HSE06 predicts that substitutional niobium on the titanium site in rutile (titania) (with the pure elements as reservoirs) (remark: a hybrid suits this metal reservoir poorly; not checked against measurements) has a formation energy (EF = Eg/2) of 0.11 eV, a lowest-formation-energy charge state at midgap of 1 e, a formation energy at the VBM for charge state +1 of -1.60 eV and a formation energy at the VBM for charge state 0 of 1.55 eV. PBE0-D3(BJ) predicts that gaseous Ag(acnac) (acnac: 4-methylamino-3-penten-2-onato) has an Ag-N bond distance, center to ligand of 2.136 Å, an Ag-O bond distance, center to ligand of 2.163 Å, an IAO charge on the central Ag of 0.69 e and a q_Bader(Ag), central atom of 0.61 e. HSE06 predicts that a 2Si+1Ga-backed N dangling-bond trap near Si3N4 on polar-face Al0.25Ga0.75N (1.1 Å into the amorphous Si3N4 from interface 1, the metal face, (0001), of Al0.25Ga0.75N against Si3N4) (remark: one site in one model; this method missed its lab check) has an energy of the +1/0 transition level relative to the valence-band edge of Al0.25Ga0.75N of 1.51 eV, a depth of the (+1/0) level below the Al0.25Ga0.75N conduction band minimum of 2.21 eV, a (+1/0) charge transition level above the VBM of amorphous Si3N4 of 0.82 eV, an E_CBM(a-Si3N4) − ε(+1/0) of 3.62 eV, an energy of the 0/-1 transition level relative to the valence-band edge of Al0.25Ga0.75N of 1.74 eV and a depth of the (0/-1) level below the Al0.25Ga0.75N conduction band minimum of 1.98 eV. r2SCAN gives a Ga atom (bonded to 4 O; to 5 O without the defect; 2.73 Å from the defect) at interstitial H (charge -1; as H on metal; nearest metals In at 1.7 Å, Zn at 2.5 Å, Ga at 2.7 Å, Ga at 2.7 Å and Ga at 3.6 Å) in melt-quenched amorphous InGaZnO4 (quench rate 3 K/ps) (remark: not checked against measurements; a learned potential made the glass; usually not the lowest form at this charge; includes a lasting rearrangement of the glass; without the cell's charged background, about 0.2 eV higher per unit of positive charge; with the core hole its sign may differ) a Ga 1s BE shift (initial state only) vs. mean Ga BE of the defect-free film of -0.46 eV and a ΔEB(Ga 1s, initial state) with respect to the same site in the defect-free cell of -0.62 eV.